Relaxed structures from a DFT study of interstitial H near the interface of amorphous Al2O3 on bixbyite In2O3(001)

They can include metastable forms and reference structures, such as a clean host or a free molecule. Learned potentials proposed many of the starting structures, and made any amorphous part.

A periodic cell (Al44HIn48O138, net moment 1 μB), relaxed in r2SCAN:
231
Lattice="10.1571 0 0 0 10.1571 0 0 0 26.5713" pbc="T T T"
O 6.543 4.09 0.089
O 1.995 4.538 0.267
O 3.917 9.49 0.315
In 2.703 7.798 0.961
In 7.907 2.726 1.114
In 0.12 4.978 1.103
In 0.247 9.864 1.081
In 5.319 0.59 1.244
In 2.74 2.808 1.243
In 7.649 7.777 1.16
In 5.384 5.466 1.265
O 9.338 1.274 2.075
O 1.231 6.469 2.129
O 6.341 9.118 2.12
O 4.24 4.049 2.212
O 4.037 6.814 2.321
O 1.756 9.192 2.398
O 3.692 1.352 2.528
O 8.763 4.16 2.472
O 6.828 6.363 2.519
O 9.111 8.69 2.466
O 6.532 1.769 2.601
O 1.391 3.663 2.668
In 7.848 0.147 3.327
In 2.688 5.268 3.319
In 10.002 2.695 3.687
In 0.504 7.777 3.658
In 5.542 7.783 3.673
In 4.945 2.693 3.763
In 2.69 0.172 3.992
In 7.812 5.24 4.065
O 4.018 8.739 4.75
O 1.372 1.716 4.818
O 6.466 3.693 4.823
O 9.124 6.825 4.794
O 6.809 9.21 4.846
O 8.765 1.288 4.861
O 3.679 4.152 4.895
O 1.748 6.369 4.875
O 6.333 6.452 5.228
O 1.269 9.125 5.199
O 4.121 1.351 5.266
O 9.227 4.042 5.253
In 0.171 0.503 6.219
In 2.702 2.717 6.22
In 7.793 2.707 6.231
In 5.236 4.914 6.24
In 0.174 5.595 6.22
In 2.687 7.789 6.215
In 7.771 7.791 6.206
In 5.243 9.979 6.207
O 6.348 1.373 7.184
O 1.28 4.054 7.201
O 4.112 6.449 7.197
O 9.199 9.127 7.173
O 8.742 6.362 7.547
O 3.656 9.218 7.538
O 1.731 1.29 7.572
O 9.125 1.733 7.638
O 6.807 4.131 7.558
O 1.354 6.824 7.646
O 6.425 8.758 7.62
O 4.035 3.671 7.67
In 7.763 0.174 8.395
In 2.693 5.247 8.428
In 4.875 7.801 8.741
In 9.955 7.784 8.748
In 0.508 2.71 8.751
In 5.577 2.709 8.772
In 2.685 0.171 9.094
In 7.778 5.248 9.084
O 6.418 6.823 9.832
O 4.023 1.738 9.936
O 9.12 3.662 9.867
O 1.329 8.762 9.875
O 8.716 9.214 9.932
O 6.798 1.279 9.954
O 1.722 4.134 9.987
O 3.644 6.377 9.969
O 1.255 1.368 10.35
O 6.374 4.064 10.314
O 9.194 6.441 10.334
O 4.089 9.15 10.316
In 5.2 0.528 11.311
In 2.677 2.685 11.333
In 7.788 2.712 11.275
In 0.139 4.878 11.287
In 5.252 5.612 11.272
In 2.676 7.807 11.271
In 7.717 7.79 11.26
In 0.109 10.001 11.268
O 4.144 4.038 12.175
O 6.269 9.127 12.241
O 1.23 6.418 12.339
O 9.195 1.37 12.383
O 8.754 4.119 12.642
O 6.789 6.377 12.616
O 9.078 8.771 12.631
O 1.651 9.166 12.632
O 6.435 1.802 12.662
O 4.014 6.893 12.701
O 1.367 3.644 12.763
O 3.617 1.302 12.856
In 7.686 0.122 13.401
In 2.737 5.27 13.371
In 4.926 2.758 13.826
In 0.364 7.725 13.762
In 9.996 2.733 13.906
In 5.5 7.775 13.927
In 7.86 5.316 14.136
In 2.545 0.018 14.204
O 3.813 4.246 14.826
O 8.893 6.995 14.876
O 6.953 9.005 14.898
O 1.138 1.407 15.102
O 6.715 3.584 15.079
O 4.114 9.089 15.052
O 8.683 1.143 15.195
O 2.13 6.283 15.243
O 5.7 1.302 15.281
O 9.341 4.165 15.334
O 6.083 6.177 15.27
O 1.079 8.897 15.421
Al 7.221 1.998 15.772
Al 7.977 8.093 15.94
Al 10.123 0.18 16.061
Al 4.725 0.162 16.169
Al 6.007 4.75 16.24
Al 3.051 4.948 16.28
O 1.597 3.885 16.433
Al 1.649 7.321 16.621
O 3.33 1.123 16.693
Al 1.882 2.118 16.734
Al 0.046 4.788 16.709
O 9.126 9.081 16.918
O 4.623 4.106 17.136
O 0.096 6.518 17.19
O 7.454 4.88 17.375
O 7.087 7.616 17.374
O 0.541 1.134 17.513
O 7.302 2.056 17.548
O 2.834 6.135 17.642
O 5.615 9.877 17.6
O 1.437 8.509 17.99
O 9.756 3.954 18.316
Al 9.842 8.116 18.329
Al 7.997 3.48 18.379
Al 7.6 6.312 18.393
O 2.416 2.806 18.512
Al 4.154 3.179 18.547
H 2.826 0.677 18.619
Al 5.87 8.291 18.586
Al 6.537 0.803 18.715
O 4.15 7.999 18.966
Al 0.579 0.753 19.219
Al 2.59 8.655 19.284
O 5.011 1.79 19.399
Al 1.076 3.638 19.36
Al 3.331 6.17 19.397
O 6.215 6.59 19.388
O 8.909 6.949 19.447
O 2.467 0.317 19.476
O 6.801 9.406 19.645
O 9.721 9.525 19.613
O 6.958 3.915 19.709
O 4.29 4.535 19.668
O 7.743 1.442 20.02
O 0.309 2.216 20.185
O 1.872 4.936 20.228
O 2.108 7.355 20.309
Al 5.976 5.322 20.585
Al 8.225 9.842 20.692
Al 4.147 1.085 20.894
Al 6.598 2.599 20.926
O 4.304 6.27 21.196
Al 8.598 6.797 21.256
Al 3.764 4.254 21.44
O 3.181 2.475 21.538
Al 9.341 2.292 21.625
O 7.34 5.691 21.717
Al 1.687 6.186 21.656
O 3.711 9.584 21.673
O 5.692 1.241 21.782
O 5.51 3.95 21.785
O 7.936 8.383 21.81
O 9.199 0.555 22.022
O 10.079 6.134 22.007
O 7.84 2.998 22.109
Al 4.02 7.752 22.151
O 0.216 3.426 22.524
O 2.545 4.695 22.663
Al 1.89 2.888 22.838
O 2.437 7.407 22.842
O 1.514 1.002 22.91
Al 6.98 4.277 23.092
Al 2.954 0.029 23.18
Al 0.04 0.093 23.412
Al 9.982 4.986 23.421
O 5.248 7.817 23.432
Al 6.985 8.316 23.357
Al 5.813 1.211 23.538
O 0.138 8.587 23.943
O 6.971 10.044 23.999
O 4.16 0.932 24.082
O 6.154 5.457 24.132
O 6.21 2.782 24.163
O 8.457 4.701 24.175
O 7.984 7.394 24.445
O 0.911 5.888 24.54
Al 1.79 7.738 24.544
O 1.73 3.167 24.605
O 2.519 9.395 24.635
O 9.545 1.09 24.777
Al 4.861 6.383 24.892
Al 2.376 4.905 25.17
O 4.156 4.612 25.289
Al 7.503 5.814 25.289
Al 7.989 0.382 25.399
O 3.171 6.834 25.418
Al 9.482 7.794 25.405
Al 0.524 2.285 25.584
Al 5.314 3.303 25.587
Al 3.268 0.503 25.743
O 6.045 6.764 26.275
O 0.927 8.087 26.298
O 8.664 9.177 26.314
O 4.263 2.033 26.406
O 1.641 1.195 26.52
O 6.971 1.222 26.491
O 9.629 3.262 26.541
O 8.827 6.367 26.543

A periodic cell (Al44HIn48O138, net moment 1 μB), relaxed in HSE06:
231
Lattice="10.1571 0 0 0 10.1571 0 0 0 26.5713" pbc="T T T"
O 6.444 3.991 0.18
O 1.951 4.493 0.265
O 3.875 9.489 0.366
In 2.682 7.781 0.957
In 7.874 2.69 1.126
In 0.089 4.952 1.089
In 0.216 9.841 1.081
In 2.714 2.791 1.25
In 7.618 7.76 1.153
In 5.295 0.575 1.256
In 5.36 5.438 1.275
O 9.315 1.244 2.106
O 1.199 6.432 2.145
O 6.319 9.095 2.136
O 4.194 4.048 2.246
O 4.011 6.796 2.334
O 1.718 9.171 2.419
O 8.744 4.135 2.486
O 6.802 6.347 2.531
O 9.08 8.668 2.479
O 3.667 1.344 2.558
O 6.501 1.731 2.635
O 1.374 3.634 2.689
In 7.829 0.127 3.333
In 2.656 5.246 3.323
In 9.982 2.675 3.69
In 0.487 7.761 3.655
In 5.527 7.768 3.674
In 4.918 2.683 3.771
In 2.669 0.157 4
In 7.798 5.227 4.067
O 1.354 1.702 4.84
O 6.447 3.683 4.83
O 9.113 6.809 4.807
O 4.012 8.728 4.761
O 8.751 1.276 4.871
O 3.663 4.139 4.916
O 1.734 6.361 4.882
O 6.795 9.191 4.858
O 6.326 6.44 5.237
O 1.26 9.112 5.21
O 4.104 1.336 5.283
O 9.21 4.036 5.262
In 0.161 0.497 6.227
In 2.692 2.706 6.233
In 7.782 2.698 6.234
In 5.225 4.902 6.245
In 0.163 5.588 6.227
In 2.678 7.779 6.219
In 7.761 7.781 6.214
In 5.234 9.969 6.213
O 6.348 1.363 7.183
O 1.276 4.052 7.208
O 4.102 6.441 7.199
O 9.188 9.122 7.175
O 3.649 9.205 7.545
O 1.723 1.284 7.587
O 9.125 1.728 7.639
O 6.803 4.127 7.558
O 8.739 6.365 7.554
O 1.341 6.818 7.646
O 6.414 8.756 7.623
O 4.033 3.668 7.676
In 7.761 0.169 8.403
In 2.688 5.246 8.436
In 0.505 2.705 8.765
In 5.579 2.707 8.777
In 4.869 7.796 8.752
In 9.956 7.787 8.761
In 2.685 0.167 9.108
In 7.776 5.249 9.092
O 6.42 6.827 9.833
O 6.799 1.29 9.937
O 4.025 1.732 9.93
O 9.123 3.668 9.865
O 1.335 8.762 9.888
O 8.731 9.215 9.927
O 1.717 4.13 9.979
O 3.641 6.39 9.96
O 6.376 4.07 10.299
O 9.199 6.437 10.325
O 4.092 9.156 10.315
O 1.261 1.366 10.354
In 5.202 0.536 11.324
In 2.689 2.687 11.343
In 7.788 2.717 11.278
In 0.146 4.883 11.299
In 5.254 5.61 11.276
In 2.69 7.824 11.301
In 7.731 7.797 11.272
In 0.126 10.002 11.299
O 4.142 4.042 12.164
O 6.299 9.144 12.222
O 1.243 6.43 12.345
O 9.179 1.373 12.372
O 6.426 1.816 12.631
O 8.76 4.123 12.627
O 6.805 6.372 12.596
O 9.101 8.776 12.625
O 1.364 3.653 12.742
O 4.036 6.876 12.679
O 1.687 9.193 12.656
O 3.631 1.309 12.84
In 7.68 0.132 13.428
In 2.744 5.272 13.381
In 0.396 7.751 13.784
In 4.928 2.732 13.857
In 10.002 2.726 13.906
In 5.529 7.743 13.923
In 7.88 5.31 14.14
In 2.575 0.057 14.277
O 3.839 4.25 14.806
O 8.924 6.984 14.85
O 6.993 8.953 14.872
O 4.179 9.047 14.978
O 1.065 1.398 15.065
O 6.728 3.569 15.088
O 8.684 1.12 15.198
O 5.809 1.243 15.206
O 6.133 6.144 15.248
O 2.154 6.272 15.247
O 9.354 4.163 15.308
O 1.114 8.89 15.43
Al 7.261 1.998 15.789
Al 8.007 8.062 15.941
Al 4.79 0.13 16.083
Al 10.15 0.164 16.082
O 3.348 1.151 16.242
Al 6.042 4.738 16.254
Al 3.065 4.92 16.279
O 1.613 3.853 16.395
Al 1.927 2.078 16.714
Al 0.066 4.759 16.697
Al 1.673 7.282 16.663
O 9.149 9.051 16.911
O 4.642 4.095 17.12
O 0.113 6.488 17.184
O 7.472 4.872 17.401
O 7.075 7.603 17.36
O 0.654 1.057 17.52
O 7.308 2.055 17.557
O 2.852 6.107 17.637
O 5.578 9.893 17.586
O 1.47 8.482 18.022
O 9.779 3.9 18.273
Al 8.006 3.465 18.419
Al 7.602 6.321 18.402
Al 9.87 8.134 18.353
O 2.461 2.772 18.456
Al 4.179 3.2 18.559
Al 5.864 8.294 18.58
Al 6.514 0.814 18.716
O 4.152 7.981 18.974
Al 0.777 0.692 19.26
Al 1.097 3.579 19.341
Al 2.611 8.7 19.346
O 5.015 1.81 19.384
Al 3.355 6.208 19.393
O 6.226 6.594 19.405
O 8.913 6.954 19.447
O 6.83 9.412 19.597
O 9.75 9.534 19.599
O 6.905 3.895 19.711
O 4.288 4.563 19.659
O 2.474 0.251 19.758
O 7.728 1.453 20.044
O 0.329 2.173 20.159
O 1.881 4.875 20.241
O 2.124 7.319 20.307
H 8.984 4.318 20.571
Al 5.94 5.316 20.598
Al 8.252 9.836 20.654
Al 3.934 1.01 20.777
Al 6.482 2.563 20.921
O 4.297 6.261 21.216
Al 8.577 6.785 21.253
Al 3.692 4.238 21.416
Al 9.26 2.279 21.532
O 3.105 2.475 21.512
Al 1.676 6.159 21.641
O 5.535 1.225 21.741
O 7.32 5.671 21.729
O 5.451 3.948 21.792
O 7.907 8.373 21.796
O 3.744 9.499 21.784
O 9.188 0.544 22.007
O 10.066 6.127 22.011
O 7.748 2.932 22.122
Al 3.996 7.719 22.196
O 0.147 3.38 22.508
O 2.491 4.672 22.678
Al 1.828 2.856 22.811
O 2.413 7.346 22.87
O 1.508 0.976 22.957
Al 6.943 4.236 23.095
Al 2.951 0.003 23.214
Al 6.951 8.313 23.34
Al 0.013 0.095 23.401
Al 9.978 4.955 23.404
Al 5.74 1.201 23.485
O 5.235 7.742 23.485
O 0.13 8.592 23.965
O 6.912 10.037 23.983
O 4.123 0.927 24.136
O 6.166 2.742 24.181
O 8.445 4.697 24.164
O 6.14 5.401 24.178
O 7.964 7.413 24.441
Al 1.774 7.71 24.547
O 1.655 3.16 24.594
O 0.876 5.877 24.563
O 2.519 9.354 24.667
O 9.5 1.066 24.786
Al 4.841 6.357 24.901
Al 2.331 4.867 25.158
Al 7.512 5.84 25.243
O 4.113 4.592 25.295
Al 7.937 0.361 25.382
Al 9.467 7.801 25.404
O 3.151 6.819 25.469
Al 0.476 2.263 25.581
Al 5.266 3.275 25.592
Al 3.236 0.481 25.761
O 6.039 6.723 26.297
O 0.894 8.088 26.336
O 8.628 9.165 26.325
O 4.219 2.012 26.446
O 1.596 1.181 26.538
O 6.954 1.168 26.532
O 8.803 6.36 26.542
O 9.588 3.227 26.569

A periodic cell (Al44HIn48O138, charge -1), relaxed in HSE06:
231
Lattice="10.1571 0 0 0 10.1571 0 0 0 26.5713" pbc="T T T"
O 9.558 3.225 0.002
O 6.399 3.981 0.209
O 1.917 4.498 0.235
O 3.849 9.499 0.376
In 2.661 7.78 0.934
In 7.848 2.694 1.126
In 0.062 4.969 1.057
In 7.591 7.769 1.138
In 0.195 9.845 1.067
In 2.681 2.804 1.234
In 5.27 0.584 1.257
In 5.333 5.45 1.273
O 9.298 1.247 2.11
O 1.178 6.434 2.138
O 6.298 9.103 2.141
O 4.164 4.059 2.246
O 3.989 6.808 2.335
O 1.697 9.176 2.417
O 8.729 4.143 2.483
O 6.782 6.356 2.531
O 9.059 8.671 2.476
O 3.644 1.358 2.561
O 6.48 1.736 2.645
O 1.358 3.641 2.685
In 7.814 0.132 3.329
In 2.635 5.254 3.317
In 0.474 7.769 3.644
In 9.968 2.682 3.682
In 5.514 7.774 3.672
In 4.899 2.696 3.766
In 2.655 0.163 3.993
In 7.788 5.236 4.061
O 1.344 1.712 4.84
O 6.437 3.691 4.829
O 9.106 6.816 4.806
O 4.003 8.738 4.761
O 8.741 1.282 4.871
O 3.652 4.15 4.918
O 1.725 6.372 4.879
O 6.787 9.198 4.861
O 6.321 6.449 5.239
O 1.252 9.12 5.21
O 4.096 1.343 5.283
O 9.202 4.045 5.26
In 0.156 0.507 6.227
In 2.688 2.713 6.233
In 7.778 2.706 6.234
In 5.222 4.908 6.245
In 0.159 5.595 6.226
In 2.674 7.788 6.219
In 7.758 7.789 6.215
In 5.23 9.978 6.215
O 6.347 1.37 7.185
O 1.276 4.06 7.205
O 4.101 6.45 7.198
O 9.187 9.13 7.175
O 3.65 9.211 7.547
O 1.725 1.289 7.588
O 9.127 1.736 7.638
O 6.806 4.137 7.558
O 8.74 6.374 7.555
O 1.341 6.825 7.644
O 6.415 8.764 7.625
O 4.035 3.674 7.677
In 7.764 0.177 8.409
In 2.692 5.255 8.438
In 0.514 2.71 8.769
In 5.586 2.717 8.784
In 4.876 7.803 8.759
In 9.961 7.798 8.768
In 2.693 0.173 9.116
In 7.785 5.258 9.099
O 6.433 6.838 9.842
O 6.809 1.301 9.94
O 4.038 1.734 9.928
O 9.134 3.676 9.858
O 1.348 8.767 9.888
O 8.742 9.224 9.928
O 1.728 4.134 9.974
O 3.651 6.399 9.957
O 6.39 4.079 10.296
O 9.211 6.446 10.328
O 4.108 9.164 10.317
O 1.275 1.373 10.358
In 5.217 0.544 11.342
In 7.806 2.724 11.284
In 0.164 4.89 11.304
In 5.27 5.616 11.286
In 2.71 7.83 11.311
In 7.745 7.81 11.292
In 0.141 10.01 11.311
In 2.716 2.693 11.352
O 4.159 4.049 12.153
O 6.325 9.16 12.234
O 1.268 6.435 12.346
O 9.191 1.379 12.377
O 6.445 1.832 12.638
O 8.775 4.13 12.608
O 6.822 6.373 12.609
O 9.122 8.788 12.631
O 1.715 9.205 12.648
O 1.384 3.657 12.731
O 4.064 6.878 12.682
O 3.672 1.317 12.843
In 2.768 5.266 13.393
In 7.689 0.151 13.469
In 0.423 7.76 13.787
In 4.979 2.728 13.903
In 10.039 2.719 13.911
In 5.561 7.713 13.953
In 7.918 5.301 14.149
In 2.612 0.058 14.283
O 3.902 4.257 14.79
O 8.952 6.992 14.833
O 7.018 8.936 14.885
O 1.098 1.387 15.044
O 4.229 9.049 14.964
O 6.804 3.566 15.145
O 8.727 1.119 15.219
O 5.896 1.241 15.226
O 2.235 6.286 15.242
O 9.428 4.197 15.254
O 6.214 6.123 15.296
O 1.156 8.887 15.418
Al 7.333 2.008 15.873
Al 8.039 8.044 15.952
Al 4.845 0.128 16.074
Al 0.041 0.155 16.081
O 3.402 1.16 16.185
O 1.692 3.845 16.314
Al 6.174 4.73 16.349
Al 3.142 4.911 16.282
Al 1.99 2.09 16.72
Al 0.127 4.726 16.682
Al 1.707 7.256 16.667
O 9.189 9.037 16.899
O 4.71 4.118 17.131
O 0.148 6.47 17.162
O 7.111 7.595 17.378
O 0.735 1.025 17.501
O 7.579 4.839 17.51
O 7.374 2.065 17.631
O 2.872 6.093 17.641
O 5.605 9.883 17.583
O 1.492 8.469 18.009
O 9.912 3.817 18.17
O 2.535 2.797 18.421
Al 7.631 6.318 18.434
Al 9.894 8.119 18.35
Al 4.266 3.222 18.584
Al 5.887 8.29 18.592
Al 6.521 0.826 18.728
Al 8.117 3.441 18.692
O 4.168 7.97 18.972
Al 0.809 0.658 19.244
Al 1.125 3.539 19.333
Al 2.626 8.682 19.335
O 4.979 1.753 19.383
Al 3.357 6.212 19.402
O 6.239 6.59 19.42
O 8.941 6.95 19.458
O 6.846 9.416 19.601
O 9.758 9.522 19.582
O 2.5 0.223 19.738
O 6.634 3.824 19.657
O 4.23 4.588 19.679
O 7.702 1.467 20.066
O 0.443 2.103 20.156
H 8.908 3.754 20.221
O 1.862 4.843 20.289
O 2.103 7.306 20.287
Al 5.892 5.288 20.592
Al 8.267 9.851 20.657
Al 3.896 1.004 20.765
Al 6.403 2.562 20.947
O 4.274 6.287 21.219
Al 8.546 6.764 21.249
Al 9.168 2.411 21.35
Al 3.623 4.236 21.425
O 3.062 2.469 21.513
Al 1.639 6.158 21.631
O 7.289 5.642 21.713
O 5.473 1.217 21.752
O 5.37 3.962 21.841
O 7.898 8.368 21.798
O 3.707 9.493 21.798
O 9.164 0.609 21.96
O 10.037 6.141 22.013
O 7.651 2.892 22.165
Al 3.967 7.725 22.206
O 0.091 3.392 22.476
O 2.453 4.677 22.724
Al 1.75 2.841 22.78
O 2.379 7.346 22.865
O 1.48 0.978 22.974
Al 6.9 4.233 23.089
Al 2.923 0.013 23.221
Al 6.927 8.323 23.327
Al 10.11 0.139 23.354
Al 9.943 4.948 23.379
Al 5.715 1.218 23.486
O 5.212 7.744 23.494
O 0.099 8.634 23.959
O 6.882 10.042 23.983
O 4.101 0.927 24.151
O 6.127 2.741 24.219
O 8.417 4.705 24.163
O 6.113 5.403 24.192
O 7.936 7.428 24.438
Al 1.743 7.719 24.531
O 1.601 3.156 24.578
O 0.831 5.892 24.562
O 2.504 9.351 24.672
O 9.457 1.074 24.783
Al 4.814 6.369 24.9
Al 2.289 4.852 25.105
Al 7.496 5.853 25.224
O 4.076 4.605 25.305
Al 7.905 0.367 25.376
Al 9.444 7.82 25.383
O 3.126 6.841 25.467
Al 0.435 2.261 25.568
Al 5.224 3.287 25.603
Al 3.211 0.482 25.758
O 6.015 6.736 26.303
O 0.861 8.099 26.336
O 8.599 9.17 26.323
O 1.563 1.186 26.536
O 4.185 2.018 26.456
O 8.777 6.368 26.537
O 6.935 1.158 26.551
